Computed values

RhGeSe in P21/c by DFT (r2SCAN) -> mass per unit volume 7.88 g/cm³, energy relative to competing phases 81 meV atom⁻¹, E_coh per atom 4.45 eV per atom, electronic density of states at the Fermi level N(E_F) 0.10 per eV per atom
ZnBe2N2 in R-3m by DFT (r2SCAN) -> mass per unit volume 4.17 g/cm³, energy relative to competing phases 111 meV atom⁻¹, E_coh per atom 4.44 eV per atom
MgNbB3H in Cmcm, no spin by DFT (r2SCAN) -> mass per unit volume 4.25 g/cm³, E_coh per atom 5.23 eV per atom, electronic density of states at the Fermi level N(E_F) 0.17 per eV per atom
YMgPt2 in Fm-3m by DFT (r2SCAN) -> mass per unit volume 11.17 g/cm³, energy relative to competing phases 73 meV atom⁻¹, E_coh per atom 5.36 eV per atom, electronic density of states at the Fermi level N(E_F) 0.46 per eV per atom
Y4O4BrCl3 in P4mm by DFT-PBE -> mass per unit volume 3.98 g/cm³, energy relative to competing phases 39 meV atom⁻¹, E_coh per atom 5.95 eV per atom
SrVHO2 in P4/mmm by DFT (r2SCAN) -> mass per unit volume 5.04 g/cm³, energy relative to competing phases -34 meV atom⁻¹, E_coh per atom 5.18 eV per atom
Mg2Hf5O12 in P-1 by DFT-PBE -> mass per unit volume 8.36 g/cm³, energy relative to competing phases 31 meV atom⁻¹, E_coh per atom 7.08 eV per atom
PbOsCl6 in R-3 by r2SCAN+rVV10 -> mass per unit volume 5.02 g/cm³, energy relative to competing phases 50 meV atom⁻¹, E_coh per atom 3.37 eV per atom
RbPr2CuSe4 in Cmcm by DFT-PBE -> mass per unit volume 5.31 g/cm³, energy relative to competing phases -17 meV atom⁻¹
LuRhGe in Pnma by DFT-PBE -> mass per unit volume 10.69 g/cm³, energy relative to competing phases -35 meV atom⁻¹, E_coh per atom 5.50 eV per atom, electronic density of states at the Fermi level N(E_F) 0.39 per eV per atom
Mn2CoNiAs2 in P-4m2 by DFT (r2SCAN) -> mass per unit volume 7.24 g/cm³, energy relative to competing phases 45 meV atom⁻¹, E_coh per atom 3.92 eV per atom, electronic density of states at the Fermi level N(E_F) 0.37 per eV per atom
Sr2Au9Cd8 in R-3m by DFT (r2SCAN) -> mass per unit volume 11.73 g/cm³, energy relative to competing phases 69 meV atom⁻¹, E_coh per atom 2.61 eV per atom, electronic density of states at the Fermi level N(E_F) 0.39 per eV per atom
NiHf2N2 in I4/mmm by DFT-PBE -> mass per unit volume 12.39 g/cm³, energy relative to competing phases -46 meV atom⁻¹, E_coh per atom 7.00 eV per atom, electronic density of states at the Fermi level N(E_F) 0.35 per eV per atom
FeW4N6 in P-3m1 by DFT (r2SCAN) -> mass per unit volume 12.54 g/cm³, energy relative to competing phases 207 meV atom⁻¹, E_coh per atom 6.24 eV per atom, electronic density of states at the Fermi level N(E_F) 0.31 per eV per atom
BiMg2AlO6 in R3 by DFT (r2SCAN) -> mass per unit volume 5.97 g/cm³, energy relative to competing phases 50 meV atom⁻¹, E_coh per atom 4.95 eV per atom
NaLi4Ba in F-43m by DFT (r2SCAN) -> mass per unit volume 1.65 g/cm³, energy relative to competing phases 27 meV atom⁻¹, E_coh per atom 1.55 eV per atom, electronic density of states at the Fermi level N(E_F) 0.81 per eV per atom
SmTe2 in P4/nmm by r2SCAN+rVV10 -> mass per unit volume 7.48 g/cm³, electronic density of states at the Fermi level N(E_F) 0.18 per eV per atom
CuInTe2 in Pna21 by DFT-PBE -> mass per unit volume 5.75 g/cm³, energy relative to competing phases 10 meV atom⁻¹, E_coh per atom 2.93 eV per atom, electronic density of states at the Fermi level N(E_F) 0.004 per eV per atom [expt.: CuInTe2 (I-42d): cohesive energy = 2.78 eV per atom (mass spectrometry); CuInTe2 (chalcopyrite, I-42d): density = 6.1 g/cm³]
LiMnAs in P-62m by DFT (r2SCAN) -> mass per unit volume 4.48 g/cm³, E_coh per atom 3.17 eV per atom [expt.: LiMnAs (LiMnP type, P4/nmm): density = 4.02 g/cm³ (measured density)]
CsMnF4 in P4/mbm by r2SCAN+U -> mass per unit volume 4.42 g/cm³, energy relative to competing phases 1 meV atom⁻¹
Eu4Bi2O in I4/mmm by r2SCAN+rVV10 -> mass per unit volume 8.54 g/cm³, energy relative to competing phases -46 meV atom⁻¹, E_coh per atom 4.23 eV per atom, electronic density of states at the Fermi level N(E_F) 0.07 per eV per atom
BaCoF4 in Cmc21 by DFT-PBE -> mass per unit volume 4.85 g/cm³, energy relative to competing phases -4 meV atom⁻¹, E_coh per atom 4.73 eV per atom [expt.: density = 4.98 g/cm³ (single crystal)]
2H-CdI2 in P-3m1 by r2SCAN+rVV10 -> mass per unit volume 5.65 g/cm³, energy relative to competing phases -80 meV atom⁻¹, E_coh per atom 2.12 eV per atom [expt.: density = 5.67 g/cm³ (α (C6)), cohesive energy = 1.821 eV per atom (CdI2 type)]
ThMnCuGe2 in P4/nmm by DFT (r2SCAN) -> mass per unit volume 9.04 g/cm³, energy relative to competing phases 14 meV atom⁻¹, E_coh per atom 4.71 eV per atom, electronic density of states at the Fermi level N(E_F) 0.35 per eV per atom
LiReO4 in P1 by DFT-PBE -> mass per unit volume 2.36 g/cm³, energy relative to competing phases 30 meV atom⁻¹, E_coh per atom 5.56 eV per atom [expt.: LiReO4 (phase not stated): density = 4.61 g/cm³]
BaCdOS in Cmcm by DFT (r2SCAN) -> mass per unit volume 5.68 g/cm³, E_coh per atom 4.06 eV per atom
VWC2 in P63/mmc by DFT-PBE -> mass per unit volume 10.92 g/cm³, energy relative to competing phases 36 meV atom⁻¹, E_coh per atom 7.67 eV per atom, electronic density of states at the Fermi level N(E_F) 0.23 per eV per atom
Y3Cu4Ge4 in Immm by DFT (r2SCAN) -> mass per unit volume 7.00 g/cm³, energy relative to competing phases -21 meV atom⁻¹, E_coh per atom 4.64 eV per atom, electronic density of states at the Fermi level N(E_F) 0.19 per eV per atom
BaRu2Ge2 in I4/mmm, without spin polarization by DFT (r2SCAN) -> mass per unit volume 7.56 g/cm³, E_coh per atom 4.99 eV per atom, electronic density of states at the Fermi level N(E_F) 0.37 per eV per atom
ThPt2Si in Pnma by DFT (r2SCAN) -> mass per unit volume 14.27 g/cm³, E_coh per atom 6.64 eV per atom, electronic density of states at the Fermi level N(E_F) 0.396 per eV per atom
SrAgSb in P63/mmc, no spin by DFT (r2SCAN) -> mass per unit volume 6.14 g/cm³, E_coh per atom 3.28 eV per atom
InTcO4 in I41/a by DFT (r2SCAN) -> mass per unit volume 4.71 g/cm³, energy relative to competing phases 290 meV atom⁻¹, E_coh per atom 4.73 eV per atom